Calculated properties

Pnma PtSi(100) on Fm-3m ScAs(100) was studied in r2SCAN+rVV10, where its work of interfacial separation equals 1.40 J m⁻², its shortest interatomic distance across the interface equals 2.30 Å and its contact potential difference Φ(film) − Φ(substrate) equals 0.758 eV. Pnma Ir2Si(010) on F-43m ZnS(110) was studied in r2SCAN+rVV10 (remark: this method failed a lab check: work of separation), where its work of interfacial separation equals 1.48 J m⁻². Within r2SCAN+rVV10, P63/mmc Co(0001) on Fm-3m HfC(100), fit 2 is found to have a work of interfacial separation of 3.02 J m⁻², a shortest interatomic distance across the interface of 1.97 Å and a contact potential difference Φ(film) − Φ(substrate) of 0.787 eV. Within r2SCAN+rVV10, NaF(100) (Fm-3m) deposited on NaRhO<sub>2</sub>(10-14) (R-3m) is found to have a work of interfacial separation of 1.26 J m⁻², a shortest interatomic distance across the interface of 2.22 Å and a dipole-induced potential shift at the interface of -1.31 eV.